| formula | symmetry | functional | result |
|---|---|---|---|
| C₁₁H₆N₂O | P2₁/c | r2SCAN+rVV10 | volume 10.9 Å³/atom |
| YP₂O₇ | Pa3̄ | DFT-r2SCAN | bulk modulus 89 GPa |